Q: What does DFT (r2SCAN) give for the 193Ir Mössbauer spectrum of La5IrSn2 (space group Pbam)?
A: The isomer shift against Ir metal (Ir) is 3.16 mm/s.